Computed values

| compound | symmetry | case | method | remark | result |
|---|---|---|---|---|---|
| As2S3 | Pnma | on the lattice of As2Se3 | r2SCAN+D3(BJ) | - | mean electron effective mass 0.37 m_e |
| YPd₅Al₂ | I4/mmm | at 5 GPa | DFT-PBEsol | - | density of states within about 0.2 eV of the Fermi level 0.254 states/eV per atom |
| CdZn3Se3Te | Imm2 | - | PET-OMAD-S (machine-learned potential) | - | volume 25.1 Å³/atom |
| Mg6Te5Se | C2/m | +2.4% shear strain between [001] and [010] | DFT-PBEsol | doubtful | mean electron effective mass 0.23 m_e |